Crystal  Space group  System  Method  Remark  Result
C  Fd-3m  Be on C's site next to N on C's site, in its lowest form at each charge  DFT (r2SCAN)  one charge would lose its carrier to a band  (0/+) charge transition level above the VBM -0.12 eV; pressure coefficient of ε(+1/0) − EV -2 meV/GPa; pressure coefficient of EC − ε(+1/0) 7 meV/GPa
tetragonal BaTiO3  P4mm  Bi on Ti's site  DFT (r2SCAN)  the perfect host is probably unstable at 0 K  minimum Bi–O interatomic distance in charge state +1 2.06 Å; displacement of Bi from the lattice site in charge state +1 0.12 Å; minimum Bi–O interatomic distance in charge state -1 2.21 Å; displacement of Bi from the lattice site in charge state -1 0.08 Å
beta-Si₃N₄  -  Hᵢ-Si(N) associate, 3-fold Si-coordinated N site, mean distance 1.74 Å, total magnetic moment 1 μB for q = -1 and 0 μB for q = -2, metastable configuration for q = -2  DFT (r2SCAN)  one charge is never the lowest (negative U); the pair isn't bound at some charges; such energies were too low in their lab check  photon energy of vertical emission on electron capture at charge -1, if radiative 0.18 eV; vertical photoionization energy for electron emission from charge state -2 2.27 eV; vertical emission energy for recombination of a valence band hole with the defect in charge state -2 2.72 eV; E_opt (vertical), hole photoionization to the valence band from charge -1 4.81 eV
α-cristobalite SiO2(101) with 4.9 single silanols per nm²  -  band of the O-H stretch of hydrogen-bonded OH bonded to Si (the higher in wavenumber of 2 such; one mode per cell) at the reacting site before the step Zr-O-H* + HfCl4 → Zr-O-HfCl3* + HCl (earlier: ZrCl4 binds at O-H and loses Cl as HCl, then H2O replaces the grafted group's Cl with OH, releasing HCl (three times)), 1.6 nm² cell  rev-vdW-DF2  such values missed their lab check in r2SCAN+rVV10  harmonic normal-mode frequency 3232 cm^-1
one N atom on free-standing graphene with a six-atom hole (one ring) whose 6 rim atoms are replaced by O  -  at the transition state for passing through  RPBE-D3(0) on r2SCAN+rVV10 geometries  bonds of the sheet break open; the spin state depends on the k-mesh  total magnetization 0.00 μB
baddeleyite (ZrO₂)  -  Nᵢ defect, net spin moment: 0 μB for charge -1, 1 μB for charge -2  hybrid DFT (HSE06)  a lower electronic state was found; one charge is never the lowest (negative U); the host also self-traps holes; such energies were too low in their lab check  vertical emission energy for recombination of a valence band hole with the defect in charge state -2 1.29 eV
bare Mo(110) surface  -  ordered monolayer of the thiol C11H25NS (R-SH → RS* + ½ H2, R = 11-aminoundecyl), molecular coverage 3.58 nm⁻², 1 per periodic cell  rev-vdW-DF2  -  no. of gauche bonds in tails 0 per cell; mean count of surface attachment bonds 3 per molecule; mean d(S_mol–Mo_surf) 2.47 Å
amorphous Ga-Zn-O with Ga:Zn = 1:5  -  Ga atom (bonded to 4 O; 2.62 Å from the defect) at interstitial H (charge +1; as a hydroxyl; nearest metals Ga at 2.4 Å, Zn at 2.4 Å, Zn at 2.5 Å, Ga at 2.6 Å and Zn at 2.7 Å)  LAK on r2SCAN geometries  such values missed their lab check; a learned potential made the glass  C_Q(⁷¹Ga) 9.8 MHz
GaN(0001), with three Cl for every four top Ga atoms  -  one impact of a neutral 50 eV Ar atom, incident along the normal, on a line that passes 1.65 Å from Cl 1.8 Å above the top and 1.91 Å from Cl 1.8 Å above the top, slab at 0 K  PBEsol on r2SCAN geometries  not checked against measurements; a longer run might end differently; one trajectory, not a mean  permanent energy change of the relaxed substrate and any sputtered or scattered species at rest, referenced to the unbombarded substrate and free projectile 9.69 eV
intermediate of the gas-phase protolysis PtCl2(CO)2 + CH3C(O)OH → Pt(CH3C(O)O)Cl(CO)2 + HCl  -  spin multiplicity 1, reacting bonds limited to the existing H-O and the new Pt-O  ωB97M-V//ωB97X-D3(BJ)  not checked against measurements  enthalpy relative to the separated reactants at 298 K 21.6 kJ mol⁻¹
(NH₂ + H)/AlN(101̄0) at a coverage of one NH₂ on each surface Al and one H on each surface N  -  reaction N-AlMeCl* + NH2 → N-AlCl(NH2)* + Me (ligand's substitution by a radical; following N-H* + AlMe2Cl → N-AlMeCl* + CH4; the grafted Al is bonded to one N and one NH2 of the surface), simulation cell of area 0.93 nm²  HSE06-D3(BJ)//r2SCAN+rVV10  not checked against measurements  net energy change from isolated reactants to isolated products -1.11 eV; ΔE_rxn from separated reactants to products still adsorbed on the surface -1.33 eV; ΔE_des (gaseous product) 0.22 eV
an extra W atom in amorphous Si2N2O  -  charge 0, mean over cells' lowest sites  r2SCAN+rVV10 on r2SCAN geometries  not checked against measurements; a learned potential made the glass; the guest binds to a flaw of the glass in some cells  solution energy with respect to elemental bulk W 3.51 eV; solution energy (atomic W reference) -4.84 eV